{"compound": "HfBO", "space_group": "P-3m1", "method": "r2SCAN+rVV10", "theoretical density [g cm⁻³]": 9.66, "formation energy ΔE_cp relative to the most competing phases [meV per atom]": 388, "atomisation energy per atom [eV/atom]": 7.37, "density of states at the Fermi energy [per eV per atom]": 0.17}